First-principles data

With r²SCAN+rVV10, we obtain for V2AuTe6 (C2/m) a volume scaling exponent of the magnetic moment of 0.41 and a bulk modulus −V(∂P/∂V) of 39.7 GPa.

With DFT-r2SCAN, we obtain for Hf2TaGa2 (P4/mbm) a volume scaling exponent of the magnetic moment of 12.1 and a bulk modulus −V(∂P/∂V) of 146 GPa.

Calculations on FeCrNb (Amm2) with DFT-r2SCAN yield a volume scaling exponent of the magnetic moment of 2.51 and a bulk modulus −V(∂P/∂V) of 188 GPa.

Calculations on Ga2Ir3V (P4/mmm) with DFT-r2SCAN yield a volume scaling exponent of the magnetic moment of 3.73 and a bulk modulus −V(∂P/∂V) of 253 GPa.